Computed values

With LDA on r2SCAN+rVV10 geometries, we obtain for a vacuum-separated ZrO2 (111) slab containing 5 cation planes and constructed from the non-centrosymmetric orthorhombic structure (space group Pca2_1) (polar axis c, with 1 HCl taken up on each face per 46 Å² cell) (remark: not checked against measurements; includes the effect of the field from its faces' net charge; it may have no barrier to the lower form; only metastable) a surface excess energy per unit area relative to the parent crystal and gaseous HCl at 0 K, averaged over both sides of 0.871 J m⁻², an E_rel w.r.t. monoclinic P21/c bulk and HCl(g) at 0 K of 288.8 meV per cation and a binding energy per adsorbed HCl relative to the pristine film (negative for favorable binding) of -1.894 eV.
With LDA on r2SCAN+rVV10 geometries, we obtain for a free-standing (0001) film of 5 cation layers cut from wurtzite (P63mc) AlN (bare, faces named by its polarization as cut) (remark: not checked against measurements; the film left that phase as it relaxed, and what it became depends on the search) a surface excess energy per unit area relative to the parent crystal, averaged over both sides of 2.598 J m⁻², an energy above the bulk wurtzite phase (P63mc) of 540.4 meV per cation and a vacuum level of the positively polarized surface relative to the negatively polarized surface of -0.04 eV.
Calculations on a free-standing (112) film of 8 cation layers cut from tetragonal (P42/nmc) Hf0.5Zr0.5O2 (indexed on a 3.6 × 3.6 × 5.2 Å cell, Hf and Zr in alternate planes, with 5 H2O taken up on each face per 37 Å² cell) with LDA on r2SCAN+rVV10 geometries (remark: not checked against measurements; the film left that phase as it relaxed, and what it became depends on the search) yield a surface excess energy per unit area relative to the parent crystal and gaseous H2O at 0 K, averaged over both sides of -1.763 J m⁻² and an E_rel w.r.t. monoclinic P21/c bulk and H2O(g) at 0 K of -419.8 meV per cation.
Calculations on a free-standing (010) film of 2 cation layers cut from polar orthorhombic (Pca21) HfO2 (polar axis c, in-plane lattice relaxed, with areas as cut, bare) with r2SCAN+rVV10 (remark: not checked against measurements; the film left that phase as it relaxed, and what it became depends on the search) yield a surface excess energy per unit area relative to the parent crystal, averaged over both sides of 2.079 J m⁻², an energy difference E − Em (m: bulk monoclinic P21/c phase) of 1752.9 meV per cation and a magnitude of the vacuum potential step across the slab of 0.01 eV.
With r2SCAN+rVV10, we obtain for a substrate-free brookite-type TiO2 film ((001) orientation, 2 cation layers) (indexed on a 9.2 × 5.4 × 5.1 Å cell, bare) (remark: not checked against measurements; the film left that phase as it relaxed, and what it became depends on the search) a surface excess energy per unit area relative to the parent crystal, averaged over both sides of 0.954 J m⁻² and a magnitude of the vacuum potential step across the slab of 0.00 eV.
Calculations on a free-standing (001) film of 6 cation layers cut from θ (C2/m) Al2O3 (indexed on a 11.8 × 2.9 × 5.6 Å cell, in-plane lattice relaxed, with areas as cut, bare) with r2SCAN+rVV10 (remark: not checked against measurements; the film left that phase as it relaxed, and what it became depends on the search) yield a surface excess energy per unit area relative to the parent crystal, averaged over both sides of 2.143 J m⁻², an energy relative to the bulk α (corundum, R-3c) phase of 457.9 meV per cation and a magnitude of the vacuum potential step across the slab of 0.01 eV.